Calculated properties

Pt4Cu3Al3 intermetallic in P1, #1, V_Pt^{×} center (next to 3 Al, 5 Cu and 3 Pt), supercell size: 30 atoms, reference: pure elements by SOGGA11 (remark: doubtful: it includes the strain energy of another functional's geometry) → defect formation enthalpy ΔH_f 1.77 eV